formula, system, functional, remark, forward barrier [eV], reverse barrier [eV], reaction energy (final less initial state) [eV]
•Si≡Si3 defect near the HfO2/Si(001) interface, "0.6 Å into the Si from interface 1, the upper (001) face of Si against HfO2, total charge 0, reaction: Si-H → H in one of that atom's back bonds", HSE06, one path at one site in one model; this method missed its lab check, 1.50, 0.11, 1.39
"Si dangling-bond defect backed by Ge, O and Si, one each, near the interface of HfO2/SiO2 on Si0.5Ge0.5(001) strained to Si", "0.7 Å into the Si0.5Ge0.5 from interface 1, the upper (001) face of Si0.5Ge0.5 against SiO2, total charge 0, reaction: Si• + HF → Si-F + H", r²SCAN, "one path at one site in one model; the released atom ends up bonded, not free; not checked against measurements", 1.00, 1.73, -0.73
Si2N2O on (001) silicon, "Si dangling bond (backed by three Si, a centre of the Pb family) near the interface, 0.8 Å into the Si from interface 1, total charge 0, reaction: Si-H + HF → Si-F + H2", r²SCAN, one path at one site in one model; an end point may not be fully relaxed; not checked against measurements, 0.33, 1.24, -0.91
a regular O atom near the interface of amorphous Al2O3 on ZnO(11-20), "3.5 Å into the amorphous Al2O3 from interface 2, total charge +1, reaction: O-H → H on another O, sought towards the channel's middle", HSE06, one path at one site in one model; the bonds that change differ from those named; not checked against measurements, 0.30, 0.91, -0.60